Relaxed structures from a DFT study of interstitial Cl at the perfect 60° dislocation in Si (Fd-3m)

They can include metastable forms and reference structures, such as a clean host or a free molecule. Learned potentials proposed many of the starting structures, and made any amorphous part.

The defect in the dipole's cell (ClSi576, charge +1), relaxed in r2SCAN:
577
Lattice="18.2425 -18.9558 -1.0481 21.6862 18.9558 0.6063 0 0 15.3992" pbc="T T T"
Si 23.802 -0.396 -0.182
Si 25.947 0.444 -0.192
Si 17.605 -2.759 -0.06
Si 19.842 -16.198 0.014
Si 22.123 -15.401 0.024
Si 15.46 -3.596 0.007
Si 22.033 -3.566 -0.017
Si 24.218 -2.739 0.023
Si 15.498 -15.426 0.069
Si 15.64 -13.077 0.137
Si 22.276 -13.033 0.072
Si 24.548 -12.271 0.112
Si 17.844 -12.249 0.09
Si 17.881 -9.891 0.108
Si 24.584 -9.878 0.108
Si 20.089 -9.089 0.083
Si 13.491 -6.833 0.145
Si 20.025 -6.727 0.052
Si 26.819 -6.654 0.121
Si 15.63 -5.949 0.087
Si 22.232 -5.93 0.052
Si 29.064 -3.323 0.116
Si 11.294 -3.182 0.138
Si 13.535 -9.15 0.175
Si 26.839 -9.077 0.166
Si 29.073 -5.764 0.189
Si 11.336 -9.878 0.344
Si 31.542 -2.604 0.347
Si 10.893 -0.934 0.329
Si 9.124 -6.145 0.48
Si 38.839 -0.421 0.526
Si 32.263 -0.306 0.451
Si 34.539 0.412 0.523
Si 6.912 -6.789 0.603
Si 9.141 -3.859 0.585
Si 34.965 2.746 0.735
Si 5.001 -2.748 0.755
Si 30.801 3.845 0.899
Si 33.025 6.774 0.883
Si 5.447 -0.412 0.969
Si 7.718 0.311 1.036
Si 1.18 0.414 0.98
Si 30.811 6.13 1.002
Si 29.065 0.894 1.123
Si 8.406 2.621 1.133
Si 28.596 9.861 1.14
Si 28.65 3.143 1.328
Si 10.842 3.294 1.341
Si 10.84 5.748 1.295
Si 26.441 6.803 1.335
Si 13.085 9.068 1.313
Si 26.4 9.123 1.306
Si 24.309 13.061 1.349
Si 17.674 5.915 1.433
Si 24.295 5.932 1.395
Si 13.092 6.64 1.357
Si 19.886 6.709 1.431
Si 19.838 9.072 1.402
Si 15.344 9.865 1.373
Si 22.05 9.874 1.377
Si 22.103 12.233 1.397
Si 15.394 12.261 1.374
Si 17.676 13.022 1.414
Si 24.472 15.413 1.42
Si 15.616 2.73 1.494
Si 22.302 2.75 1.543
Si 17.823 3.55 1.514
Si 24.454 3.58 1.476
Si 17.898 15.387 1.496
Si 20.17 16.191 1.49
Si 13.966 -0.454 1.674
Si 20.523 -0.409 1.727
Si 27.188 -0.288 1.747
Si 16.102 0.392 1.661
Si 22.701 0.409 1.736
Si 18.77 -15.397 1.947
Si 18.719 -3.569 1.887
Si 25.519 -3.499 1.937
Si 14.359 -2.806 1.924
Si 20.894 -2.759 1.882
Si 16.535 -16.234 1.972
Si 18.931 -13.037 2.003
Si 21.169 -12.238 1.997
Si 21.212 -9.871 2.006
Si 16.787 -9.099 2.038
Si 23.449 -9.081 2.022
Si 16.722 -6.746 2.013
Si 23.402 -6.702 1.984
Si 18.903 -5.929 1.969
Si 25.635 -5.883 2.022
Si 12.353 -3.911 2.044
Si 27.767 -2.605 1.988
Si 14.576 -12.262 2.069
Si 14.605 -9.926 2.096
Si 27.969 -9.918 2.11
Si 30.224 -6.617 2.136
Si 12.427 -6.192 2.122
Si 32.515 -5.874 2.242
Si 10.232 -9.164 2.306
Si 32.642 -3.488 2.281
Si 35.002 -2.753 2.348
Si 31.181 0.712 2.266
Si 10.223 -6.865 2.367
Si 35.524 -0.424 2.444
Si 8.129 -2.952 2.544
Si 37.794 0.385 2.458
Si 5.867 -5.969 2.551
Si 5.947 -3.642 2.646
Si 33.961 3.617 2.675
Si 10.847 -0.9 2.773
Si 31.757 2.937 2.764
Si 34.056 5.946 2.777
Si 2.216 -0.4 2.904
Si 4.498 0.405 2.939
Si 8.572 -0.671 2.956
Si 4.966 2.743 2.996
Si 29.716 6.824 2.977
Si 29.695 9.126 3.037
Si 7.308 3.466 3.06
Si 7.422 5.858 3.093
Si 27.555 6.031 3.24
Si 9.708 6.602 3.196
Si 11.958 9.906 3.219
Si 25.313 9.923 3.226
Si 12.147 2.628 3.321
Si 14.283 5.883 3.304
Si 16.518 6.696 3.344
Si 23.19 6.723 3.318
Si 16.481 9.077 3.309
Si 23.139 9.077 3.294
Si 18.722 9.859 3.326
Si 18.779 12.227 3.338
Si 25.35 12.25 3.258
Si 21.022 13.026 3.332
Si 25.559 2.794 3.416
Si 14.391 3.499 3.382
Si 21.167 3.56 3.446
Si 27.655 3.702 3.366
Si 21.004 5.917 3.362
Si 21.221 15.385 3.402
Si 23.459 16.217 3.378
Si 12.684 0.309 3.502
Si 18.983 2.752 3.461
Si 17.206 -0.42 3.628
Si 19.369 0.406 3.62
Si 23.921 -0.388 3.678
Si 26.093 0.487 3.681
Si 22.086 -3.555 3.81
Si 17.598 -2.765 3.793
Si 24.304 -2.737 3.831
Si 19.835 -16.196 3.86
Si 15.476 -15.429 3.902
Si 22.115 -15.393 3.87
Si 22.274 -13.028 3.919
Si 17.841 -12.251 3.936
Si 20.093 -9.085 3.929
Si 20.034 -6.721 3.895
Si 15.625 -5.957 3.941
Si 22.246 -5.921 3.894
Si 15.46 -3.603 3.851
Si 11.217 -3.001 3.854
Si 15.632 -13.076 3.973
Si 24.546 -12.265 3.957
Si 17.882 -9.891 3.954
Si 24.587 -9.873 3.954
Si 26.842 -9.073 4.013
Si 13.501 -6.876 4.049
Si 26.828 -6.648 3.966
Si 29.08 -5.758 4.028
Si 29.072 -3.309 3.978
Si 13.536 -9.186 4.054
Si 11.331 -9.908 4.198
Si 31.506 -2.632 4.193
Si 32.072 -0.3 4.207
Si 9.133 -6.098 4.319
Si 34.419 0.413 4.328
Si 6.922 -6.762 4.445
Si 9.134 -3.8 4.411
Si 38.828 -0.43 4.366
Si 5.035 -2.751 4.62
Si 34.933 2.738 4.564
Si 33.012 6.74 4.739
Si 1.155 0.419 4.817
Si 30.803 3.778 4.774
Si 5.557 -0.425 4.858
Si 30.799 6.077 4.864
Si 7.895 0.29 4.974
Si 8.442 2.627 4.993
Si 28.598 9.886 4.985
Si 10.848 5.752 5.149
Si 26.43 6.84 5.132
Si 26.397 9.153 5.128
Si 10.859 3.302 5.199
Si 24.296 5.939 5.238
Si 13.096 6.641 5.209
Si 13.087 9.066 5.164
Si 15.342 9.867 5.225
Si 22.052 9.871 5.227
Si 22.106 12.231 5.246
Si 15.392 12.261 5.224
Si 24.317 13.055 5.209
Si 15.604 2.73 5.341
Si 28.722 2.963 5.329
Si 24.445 3.586 5.327
Si 17.67 5.912 5.283
Si 19.884 6.706 5.284
Si 19.838 9.07 5.251
Si 17.669 13.02 5.263
Si 17.844 15.385 5.314
Si 24.5 15.409 5.279
Si 20.133 16.187 5.324
Si 22.295 2.756 5.382
Si 17.819 3.544 5.364
Si 13.833 -0.5 5.496
Si 15.998 0.381 5.496
Si 22.699 0.414 5.541
Si 20.534 -0.41 5.551
Si 18.723 -3.574 5.721
Si 20.896 -2.761 5.697
Si 27.246 -0.317 5.684
Si 16.519 -16.23 5.811
Si 18.762 -15.401 5.793
Si 21.166 -12.241 5.846
Si 23.398 -6.707 5.831
Si 18.91 -5.931 5.813
Si 12.281 -3.742 5.809
Si 25.514 -3.51 5.788
Si 14.362 -2.809 5.764
Si 18.927 -13.041 5.851
Si 14.593 -12.276 5.923
Si 21.208 -9.874 5.854
Si 16.792 -9.097 5.886
Si 23.446 -9.086 5.87
Si 16.73 -6.743 5.86
Si 12.379 -6.066 5.938
Si 25.632 -5.891 5.868
Si 27.769 -2.637 5.858
Si 14.622 -9.951 5.955
Si 27.97 -9.914 5.957
Si 30.224 -6.61 5.979
Si 10.234 -9.147 6.145
Si 32.514 -5.863 6.093
Si 32.64 -3.471 6.135
Si 10.215 -6.845 6.205
Si 35 -2.748 6.193
Si 35.486 -0.413 6.246
Si 31.382 0.655 6.225
Si 37.775 0.388 6.283
Si 5.884 -5.963 6.407
Si 8.19 -2.952 6.42
Si 29.103 0.863 6.426
Si 5.991 -3.633 6.513
Si 34.007 3.625 6.536
Si 31.821 2.936 6.637
Si 34.073 5.95 6.631
Si 2.197 -0.397 6.721
Si 4.46 0.417 6.742
Si 4.965 2.749 6.833
Si 29.705 6.843 6.815
Si 8.776 -0.728 6.915
Si 7.308 3.481 6.898
Si 7.421 5.868 6.936
Si 29.697 9.143 6.877
Si 9.708 6.609 7.044
Si 27.58 3.87 7.141
Si 27.505 6.155 7.062
Si 23.144 9.079 7.145
Si 11.959 9.911 7.068
Si 25.329 9.9 7.085
Si 25.367 12.238 7.114
Si 12.15 2.596 7.18
Si 14.388 3.488 7.237
Si 14.28 5.874 7.157
Si 21.012 5.915 7.213
Si 16.514 6.69 7.194
Si 23.198 6.726 7.169
Si 16.48 9.07 7.156
Si 18.72 9.856 7.174
Si 18.778 12.223 7.182
Si 21.019 13.022 7.177
Si 21.217 15.381 7.222
Si 23.447 16.221 7.205
Si 18.988 2.751 7.309
Si 25.553 2.795 7.255
Si 21.173 3.555 7.298
Si 17.206 -0.417 7.441
Si 12.748 0.282 7.426
Si 19.381 0.403 7.448
Si 23.799 -0.395 7.509
Si 25.944 0.447 7.501
Si 22.029 -3.57 7.637
Si 17.605 -2.76 7.632
Si 24.213 -2.743 7.628
Si 19.843 -16.198 7.703
Si 22.123 -15.401 7.718
Si 20.023 -6.729 7.744
Si 22.229 -5.932 7.737
Si 15.459 -3.597 7.704
Si 15.498 -15.427 7.765
Si 15.639 -13.077 7.833
Si 22.276 -13.033 7.768
Si 24.548 -12.272 7.808
Si 17.844 -12.25 7.786
Si 17.88 -9.892 7.804
Si 24.584 -9.878 7.804
Si 20.088 -9.09 7.777
Si 13.49 -6.836 7.843
Si 26.82 -6.655 7.813
Si 15.628 -5.95 7.784
Si 11.294 -3.182 7.842
Si 13.533 -9.153 7.873
Si 26.84 -9.078 7.862
Si 29.075 -5.763 7.876
Si 29.065 -3.319 7.854
Si 11.334 -9.883 8.041
Si 10.894 -0.934 8.031
Si 31.548 -2.607 8.072
Si 32.265 -0.305 8.144
Si 9.124 -6.145 8.181
Si 38.842 -0.422 8.195
Si 34.541 0.41 8.216
Si 6.912 -6.789 8.303
Si 9.142 -3.859 8.288
Si 34.965 2.745 8.429
Si 5.001 -2.748 8.453
Si 30.793 3.834 8.595
Si 33.02 6.767 8.578
Si 5.447 -0.412 8.666
Si 7.719 0.311 8.735
Si 1.182 0.414 8.664
Si 30.805 6.121 8.701
Si 8.406 2.621 8.831
Si 28.595 9.861 8.84
Si 29.061 0.866 8.884
Si 28.645 3.122 9.045
Si 10.842 3.293 9.04
Si 10.841 5.747 8.993
Si 26.438 6.806 9.037
Si 13.086 9.065 9.01
Si 26.398 9.126 9.007
Si 24.309 13.062 9.046
Si 17.674 5.915 9.131
Si 24.293 5.933 9.095
Si 13.092 6.639 9.058
Si 19.886 6.709 9.13
Si 19.838 9.072 9.098
Si 15.345 9.863 9.072
Si 22.05 9.873 9.075
Si 22.103 12.232 9.092
Si 15.397 12.258 9.066
Si 17.679 13.021 9.11
Si 17.905 15.386 9.127
Si 24.472 15.413 9.114
Si 15.617 2.729 9.193
Si 22.299 2.75 9.241
Si 17.824 3.549 9.213
Si 24.451 3.581 9.175
Si 20.175 16.19 9.157
Si 13.968 -0.455 9.373
Si 20.517 -0.411 9.42
Si 16.105 0.391 9.36
Si 22.692 0.407 9.427
Si 27.144 -0.293 9.456
Si 18.782 -15.396 9.64
Si 18.724 -3.569 9.574
Si 25.354 -3.54 9.574
Si 14.364 -2.807 9.625
Si 20.901 -2.76 9.557
Si 27.534 -2.659 9.577
Si 16.553 -16.226 9.662
Si 18.933 -13.037 9.699
Si 21.168 -12.243 9.693
Si 21.202 -9.879 9.702
Si 16.789 -9.096 9.735
Si 23.436 -9.097 9.717
Si 16.723 -6.744 9.709
Si 23.373 -6.723 9.677
Si 18.905 -5.929 9.663
Si 25.596 -5.912 9.7
Si 12.357 -3.911 9.745
Si 14.581 -12.256 9.766
Si 14.607 -9.922 9.794
Si 27.967 -9.918 9.807
Si 30.226 -6.61 9.816
Si 12.429 -6.193 9.821
Si 32.801 -3.507 9.902
Si 10.232 -9.166 10.005
Si 32.537 -5.884 9.952
Si 35.119 -2.749 10.018
Si 31.233 0.724 9.975
Si 10.224 -6.866 10.066
Si 35.584 -0.407 10.118
Si 37.838 0.39 10.14
Si 8.126 -2.952 10.246
Si 5.866 -5.967 10.251
Si 5.942 -3.64 10.347
Si 33.976 3.629 10.372
Si 10.847 -0.9 10.475
Si 31.768 2.958 10.466
Si 34.06 5.956 10.474
Si 2.211 -0.4 10.595
Si 4.495 0.405 10.635
Si 8.571 -0.67 10.657
Si 4.963 2.743 10.692
Si 29.713 6.822 10.677
Si 29.695 9.125 10.736
Si 7.306 3.466 10.758
Si 7.42 5.857 10.79
Si 27.551 6.034 10.942
Si 9.708 6.601 10.895
Si 11.962 9.906 10.918
Si 25.31 9.927 10.926
Si 12.147 2.627 11.021
Si 14.284 5.881 11.004
Si 16.52 6.693 11.044
Si 23.188 6.724 11.018
Si 16.485 9.073 11.007
Si 23.137 9.078 10.994
Si 18.725 9.858 11.024
Si 18.785 12.226 11.032
Si 25.348 12.254 10.958
Si 21.026 13.027 11.029
Si 25.551 2.796 11.118
Si 14.392 3.498 11.083
Si 21.167 3.559 11.146
Si 27.647 3.706 11.069
Si 21.004 5.917 11.062
Si 21.217 15.386 11.084
Si 23.456 16.218 11.069
Si 12.685 0.308 11.202
Si 18.984 2.75 11.16
Si 17.208 -0.422 11.328
Si 19.37 0.403 11.32
Si 23.89 -0.391 11.377
Si 26.057 0.483 11.385
Si 22.048 -3.56 11.509
Si 17.613 -2.766 11.493
Si 24.248 -2.744 11.526
Si 19.837 -16.197 11.559
Si 15.538 -15.384 11.601
Si 22.115 -15.398 11.57
Si 22.268 -13.035 11.619
Si 17.86 -12.235 11.635
Si 20.095 -9.083 11.628
Si 20.028 -6.721 11.594
Si 15.629 -5.957 11.641
Si 22.236 -5.926 11.593
Si 15.471 -3.602 11.55
Si 28.383 -3.552 11.627
Si 11.217 -3.001 11.554
Si 15.656 -13.043 11.673
Si 24.538 -12.279 11.657
Si 17.887 -9.88 11.654
Si 24.564 -9.892 11.654
Si 26.816 -9.107 11.712
Si 13.504 -6.876 11.748
Si 26.759 -6.694 11.663
Si 29.024 -5.86 11.719
Cl 30.06 -2.09 11.66
Si 13.538 -9.186 11.753
Si 11.333 -9.907 11.897
Si 32.251 -2.442 11.905
Si 32.363 -0.089 11.914
Si 9.133 -6.099 12.018
Si 34.626 0.532 12.036
Si 6.921 -6.761 12.144
Si 9.134 -3.8 12.11
Si 38.841 -0.427 12.067
Si 5.026 -2.749 12.32
Si 35.01 2.833 12.269
Si 33.014 6.741 12.438
Si 1.163 0.418 12.517
Si 30.799 3.78 12.477
Si 5.548 -0.424 12.558
Si 30.799 6.08 12.564
Si 7.889 0.29 12.674
Si 8.438 2.627 12.692
Si 28.598 9.886 12.684
Si 10.847 5.752 12.848
Si 26.426 6.846 12.831
Si 26.395 9.158 12.827
Si 10.857 3.302 12.899
Si 24.294 5.94 12.939
Si 13.096 6.641 12.909
Si 13.089 9.068 12.863
Si 15.348 9.858 12.925
Si 22.051 9.874 12.927
Si 15.411 12.25 12.925
Si 22.105 12.234 12.947
Si 24.315 13.058 12.909
Si 15.606 2.728 13.041
Si 28.718 2.954 13.019
Si 24.44 3.586 13.03
Si 17.671 5.91 12.983
Si 19.885 6.706 12.984
Si 19.838 9.071 12.952
Si 17.685 13.014 12.963
Si 17.889 15.377 13.016
Si 24.487 15.413 12.981
Si 20.161 16.187 13.024
Si 22.292 2.755 13.084
Si 17.82 3.543 13.065
Si 13.836 -0.501 13.196
Si 16 0.379 13.196
Si 20.529 -0.412 13.257
Si 22.692 0.411 13.251
Si 18.73 -3.572 13.433
Si 20.905 -2.76 13.421
Si 27.216 -0.326 13.371
Si 16.536 -16.221 13.518
Si 18.774 -15.399 13.499
Si 21.166 -12.245 13.549
Si 23.373 -6.724 13.537
Si 18.913 -5.93 13.518
Si 12.285 -3.742 13.507
Si 25.364 -3.541 13.532
Si 14.367 -2.81 13.463
Si 18.929 -13.04 13.554
Si 14.6 -12.27 13.625
Si 21.201 -9.879 13.557
Si 16.795 -9.094 13.588
Si 23.435 -9.099 13.574
Si 16.732 -6.741 13.563
Si 12.381 -6.067 13.637
Si 25.599 -5.913 13.583
Si 27.557 -2.679 13.635
Si 14.625 -9.947 13.656
Si 27.966 -9.913 13.659
Si 30.219 -6.601 13.693
Si 10.236 -9.148 13.845
Si 32.529 -5.868 13.78
Si 10.216 -6.845 13.905
Si 32.785 -3.485 13.923
Si 35.104 -2.741 13.922
Si 31.421 0.667 13.925
Si 35.542 -0.395 13.975
Si 37.814 0.395 14
Si 5.883 -5.962 14.106
Si 8.187 -2.951 14.118
Si 29.117 0.834 14.067
Si 5.987 -3.632 14.212
Si 34.018 3.639 14.243
Si 31.827 2.951 14.339
Si 34.077 5.962 14.335
Si 2.191 -0.395 14.43
Si 4.455 0.417 14.447
Si 4.962 2.749 14.536
Si 29.706 6.844 14.516
Si 8.773 -0.728 14.614
Si 7.307 3.481 14.6
Si 7.418 5.867 14.637
Si 29.698 9.144 14.576
Si 9.707 6.608 14.744
Si 27.576 3.871 14.828
Si 27.505 6.156 14.755
Si 23.143 9.08 14.845
Si 11.96 9.912 14.766
Si 25.329 9.902 14.786
Si 25.366 12.24 14.815
Si 12.149 2.597 14.879
Si 14.388 3.488 14.936
Si 14.28 5.874 14.856
Si 21.012 5.915 14.913
Si 16.515 6.688 14.895
Si 23.198 6.727 14.87
Si 16.482 9.068 14.86
Si 18.721 9.856 14.876
Si 18.782 12.223 14.889
Si 21.021 13.024 14.881
Si 21.21 15.383 14.942
Si 23.441 16.222 14.915
Si 18.988 2.751 15.011
Si 25.553 2.793 14.955
Si 21.173 3.555 15
Si 17.207 -0.416 15.145
Si 12.748 0.282 15.124
Si 19.382 0.403 15.154
